DFT results

Bi2La4O9 (P1) by r2SCAN → ⟨V_Bader⟩(La) 21.0 Å3, ⟨V_Bader⟩(Bi) 27.2 Å3, ⟨V_Bader⟩(O) 17.5 Å3
BaCoSe2O6 (Pnma) by r²SCAN+U → ⟨V_Bader⟩(Ba) 25.1 Å3, ⟨V_Bader⟩(Co) 9.3 Å3, ⟨V_Bader⟩(Se) 14.5 Å3, ⟨V_Bader⟩(O) 14.6 Å3
Fe3Mg2Ge (P6_3/mmc) by r2SCAN → ⟨V_Bader⟩(Mg) 6.1 Å3, ⟨V_Bader⟩(Fe) 18.5 Å3, ⟨V_Bader⟩(Ge) 22.4 Å3
holmium pentaphosphide (HoP5) (P2_1/m) by r2SCAN → ⟨V_Bader⟩(Ho) 16.5 Å3, ⟨V_Bader⟩(P) 20.9 Å3
In3Ca2Ge2 (Cmmm) by r2SCAN → ⟨V_Bader⟩(Ca) 14.9 Å3, ⟨V_Bader⟩(In) 30.4 Å3, ⟨V_Bader⟩(Ge) 28.1 Å3
Ti4C3P (P6_3/mmc) by r2SCAN → ⟨V_Bader⟩(Ti) 8.2 Å3, ⟨V_Bader⟩(C) 13.0 Å3, ⟨V_Bader⟩(P) 18.9 Å3
Mg5AgAu4 (P4/mmm) by r2SCAN → ⟨V_Bader⟩(Mg) 5.8 Å3, ⟨V_Bader⟩(Ag) 28.4 Å3, ⟨V_Bader⟩(Au) 29.6 Å3
TaNb2Se6 (C2/m) by r²SCAN+rVV10 → ⟨V_Bader⟩(Ta) 13.2 Å3, ⟨V_Bader⟩(Nb) 13.6 Å3, ⟨V_Bader⟩(Se) 26.5 Å3
Ni2TbSi2 (I4/mmm) by r2SCAN → ⟨V_Bader⟩(Tb) 15.7 Å3, ⟨V_Bader⟩(Ni) 13.8 Å3, ⟨V_Bader⟩(Si) 15.4 Å3
Pd10YSr (Pmmm) by r2SCAN → ⟨V_Bader⟩(Sr) 17.8 Å3, ⟨V_Bader⟩(Y) 15.7 Å3, ⟨V_Bader⟩(Pd) 18.4 Å3
Cu2SiTe4 (P-42m) by r²SCAN+rVV10 → ⟨V_Bader⟩(Cu) 16.2 Å3, ⟨V_Bader⟩(Si) 16.6 Å3, ⟨V_Bader⟩(Te) 35.1 Å3
Al5Ni2Ti4 (P2/m) by r2SCAN → ⟨V_Bader⟩(Ti) 11.2 Å3, ⟨V_Bader⟩(Ni) 17.8 Å3, ⟨V_Bader⟩(Al) 17.7 Å3
Ga3Cu4MgLa2 (P-4m2) by r2SCAN → ⟨V_Bader⟩(La) 22.6 Å3, ⟨V_Bader⟩(Mg) 7.1 Å3, ⟨V_Bader⟩(Cu) 19.3 Å3, ⟨V_Bader⟩(Ga) 19.7 Å3
Cu4Mg3Ge2 (P-62m) by r2SCAN → ⟨V_Bader⟩(Mg) 6.1 Å3, ⟨V_Bader⟩(Cu) 16.6 Å3, ⟨V_Bader⟩(Ge) 27.2 Å3
In5RhTi (P4/mmm) by r2SCAN → ⟨V_Bader⟩(Ti) 13.8 Å3, ⟨V_Bader⟩(Rh) 20.7 Å3, ⟨V_Bader⟩(In) 22.4 Å3
InCu6Ge (P-6m2) by r2SCAN → ⟨V_Bader⟩(Cu) 12.2 Å3, ⟨V_Bader⟩(In) 15.9 Å3, ⟨V_Bader⟩(Ge) 15.9 Å3
Ti2C (Pnma) by r2SCAN → ⟨V_Bader⟩(Ti) 12.6 Å3, ⟨V_Bader⟩(C) 14.6 Å3
IrGe4 (P3121) by r2SCAN → ⟨V_Bader⟩(Ir) 20.2 Å3, ⟨V_Bader⟩(Ge) 16.8 Å3
La6NiRh2 (P21/c) by r2SCAN → ⟨V_Bader⟩(La) 30.1 Å3, ⟨V_Bader⟩(Ni) 24.4 Å3, ⟨V_Bader⟩(Rh) 32.5 Å3
PtRhFe2 (P4/mmm) by r2SCAN → ⟨V_Bader⟩(Fe) 10.1 Å3, ⟨V_Bader⟩(Rh) 16.1 Å3, ⟨V_Bader⟩(Pt) 18.0 Å3
Ir3RuMn (C2/m) by r2SCAN → ⟨V_Bader⟩(Mn) 9.6 Å3, ⟨V_Bader⟩(Ru) 13.1 Å3, ⟨V_Bader⟩(Ir) 15.6 Å3
Ga2Pt8Cr (C2/m) by r2SCAN → ⟨V_Bader⟩(Cr) 9.8 Å3, ⟨V_Bader⟩(Pt) 16.9 Å3, ⟨V_Bader⟩(Ga) 10.0 Å3
VSn2NaCl8 (P2/m) by r²SCAN+U+rVV10 → ⟨V_Bader⟩(Na) 9.3 Å3, ⟨V_Bader⟩(Sn) 22.0 Å3, ⟨V_Bader⟩(V) 9.4 Å3, ⟨V_Bader⟩(Cl) 31.2 Å3
ThCaN2 (I4_1/amd) by r2SCAN → ⟨V_Bader⟩(Ca) 12.7 Å3, ⟨V_Bader⟩(Th) 19.2 Å3, ⟨V_Bader⟩(N) 17.5 Å3